{"compound": "2H-AlN", "system": "oxygen–silicon complex (O_N–Si_Al), charge -1, spin 1/2, about Cs symmetry, nucleus: Al with 4 N at 1.86 to 1.89 Å, 3.04 Å from the atom with the most spin, mean of 2 alike", "method": "PBEsol on HSE06 geometries", "remark": "the isotropic part lacks core polarization", "isotropic component of the aluminum-27 hyperfine interaction [MHz]": 26.8, "²⁷Al anisotropic hyperfine constant b (A∥ = a + 2b) [MHz]": 0.94}
{"compound": "ordered Hf0.5Zr0.5O2", "space_group": "Pc, monoclinic", "system": "nitrogen–yttrium complex (N_O–Y_Zr), polar orthorhombic phase, alternating Hf and Zr (001) planes, +3 charge state, 3-fold coordinated O site, C1 symmetry", "method": "HSE06 at r2SCAN's lattice", "interatomic distance d_N–O from the defect N, averaged over 2 adjacent O atoms [angstrom]": 1.330}